DFT results

Ni$_{2}$PtFe (Fm$\bar{3}$m) by EAM (force field) → modulus of rigidity (Hill average) 60.29 GPa, Hill-averaged Young's modulus 164.8 GPa, C$_{11}$ 235.4 GPa, C$_{12}$ 190.7 GPa, C$_{44}$ 114.0 GPa, Poisson's ratio ν$_{H}$ in the Hill approximation 0.366
ZnBe$_{3}$O$_{3}$S (Pm) by AM05 (remark: doubtful) → modulus of rigidity (Hill average) 66.67 GPa, Hill-averaged Young's modulus 171.9 GPa
Al$_{2}$Sc$_{3}$BN$_{6}$ (C2/m) by DFT (PBEsol) → modulus of rigidity (Hill average) 87.66 GPa, Hill-averaged Young's modulus 224.7 GPa
NaNiF$_{3}$ (Pm$\bar{3}$m) by PBE+U (remark: doubtful) → modulus of rigidity (Hill average) 45.20 GPa, Hill-averaged Young's modulus 114.9 GPa, C$_{11}$ 215.1 GPa, C$_{12}$ 18.07 GPa, C$_{44}$ 25.20 GPa, Poisson's ratio ν$_{H}$ in the Hill approximation 0.271
Mo$_{2}$TiTa (P2/m) by EAM (force field) → modulus of rigidity (Hill average) 84.22 GPa, Hill-averaged Young's modulus 221.0 GPa, Poisson's ratio ν$_{H}$ in the Hill approximation 0.312, longitudinal acoustic velocity (polycrystalline average) 5.406 km/s, transverse elastic wave velocity in the polycrystal 2.826 km/s, Debye temperature from elastic wave velocities 369.3 K
ZnLi$_{3}$ (Fm$\bar{3}$m) by DFT (PBEsol) (remark: doubtful) → modulus of rigidity (Hill average) 9.63 GPa, Hill-averaged Young's modulus 25.93 GPa, C$_{11}$ 31.18 GPa, C$_{12}$ 26.64 GPa, C$_{44}$ 22.38 GPa, Poisson's ratio ν$_{H}$ in the Hill approximation 0.346
NiFe$_{4}$ (I4/mmm) by PET-OMat-S (machine-learned potential) → modulus of rigidity (Hill average) 55.18 GPa, Hill-averaged Young's modulus 146.7 GPa, C$_{11}$ 172.1 GPa, C$_{12}$ 138.6 GPa, C$_{13}$ 119.6 GPa, C$_{33}$ 187.4 GPa
2H-WTe$_{2}$ (P6$_{3}$/mmc) by rev-vdW-DF2 → modulus of rigidity (Hill average) 33.25 GPa, Hill-averaged Young's modulus 78.32 GPa, C$_{11}$ 133.9 GPa, C$_{12}$ 25.86 GPa, C$_{13}$ 11.73 GPa [experimental value: WTe2 (Pmn21): Young's modulus 149.1 GPa (monolayer)]
Mg$_{3}$Pd (Pm$\bar{3}$m) by PET-OMat-S (machine-learned potential) → modulus of rigidity (Hill average) 21.19 GPa, Hill-averaged Young's modulus 56.95 GPa, C$_{11}$ 66.25 GPa, C$_{12}$ 58.04 GPa, C$_{44}$ 52.59 GPa, Poisson's ratio ν$_{H}$ in the Hill approximation 0.344
B2 ZnTi by DFT-LDA → modulus of rigidity (Hill average) 60.00 GPa, Hill-averaged Young's modulus 157.3 GPa, C$_{11}$ 169.0 GPa, C$_{12}$ 123.9 GPa, C$_{44}$ 112.6 GPa, Poisson's ratio ν$_{H}$ in the Hill approximation 0.311
Ti2NbN3 (C2/m) by MACE-MPA-0 (machine-learned potential) → modulus of rigidity (Hill average) 137.2 GPa, Hill-averaged Young's modulus 351.6 GPa, Poisson's ratio ν$_{H}$ in the Hill approximation 0.281, longitudinal acoustic velocity (polycrystalline average) 8.390 km/s, transverse elastic wave velocity in the polycrystal 4.631 km/s, Debye temperature from elastic wave velocities 713.7 K
ordered Sn$_{2.5}$Ge$_{1.5}$C (Cm) by PET-MAD-S 1.6 (machine-learned potential) → modulus of rigidity (Hill average) 29.95 GPa, Hill-averaged Young's modulus 77.88 GPa, Poisson's ratio ν$_{H}$ in the Hill approximation 0.300, empirical Vickers hardness estimate 4.522 GPa, longitudinal acoustic velocity (polycrystalline average) 4.148 km/s, transverse elastic wave velocity in the polycrystal 2.216 km/s
Ti$_{2}$NiPt$_{3}$Si$_{2}$ (Pm) by SevenNet-l3i5 (machine-learned potential) → modulus of rigidity (Hill average) 32.53 GPa, Hill-averaged Young's modulus 90.72 GPa
ordered Al$_{0.2}$Sc$_{0.8}$N (I4/m) by DFT (PBEsol) → modulus of rigidity (Hill average) 161.0 GPa, Hill-averaged Young's modulus 387.5 GPa, C$_{11}$ 421.7 GPa, C$_{12}$ 120.0 GPa, C$_{13}$ 116.6 GPa
Ni$_{5}$Pt$_{3}$CoFe$_{3}$ (Pmm2) by SevenNet-l3i5 (machine-learned potential) → modulus of rigidity (Hill average) 67.89 GPa, Hill-averaged Young's modulus 182.8 GPa, Poisson's ratio ν$_{H}$ in the Hill approximation 0.346, longitudinal acoustic velocity (polycrystalline average) 4.856 km/s, transverse elastic wave velocity in the polycrystal 2.355 km/s, Debye temperature from elastic wave velocities 339.6 K
SrInN (P4$_{2}$/mmc), in the LiSrN lattice by PET-MAD-S 1.6 (machine-learned potential) → modulus of rigidity (Hill average) 70.64 GPa, Hill-averaged Young's modulus 180.7 GPa, C$_{11}$ 312.9 GPa, C$_{12}$ 115.6 GPa, C$_{13}$ 90.62 GPa, C$_{33}$ 132.9 GPa